{"formula": "tetragonal YScIn2N4", "sg": "P4mm, #99", "xc": "SevenNet-l3i5+D3(BJ) (machine-learned potential)", "cell volume per atom [Å^3/atom]": 12.9}
{"formula": "ScZrSi2Bi2", "sg": "P4mm", "xc": "PET-MAD-S 1.6 (machine-learned potential)", "remark": "without LO-TO splitting", "top zone-centre optical mode [cm^-1]": 296}